Calculated properties

Within DFT (r2SCAN), CeBiTe in P4/nmm (remark: doubtful: the cells may be in different spin or electronic states, so their differences needn't come from the stated change) is found to have a mean density of states in a window of roughly ±0.2 eV centred on E<sub>F</sub> of 2.145 states/eV per atom, a spin polarisation in the vicinity of the Fermi level of 89.27 % and a max. atomic spin moment m<sub>s</sub> of 0.849 μB.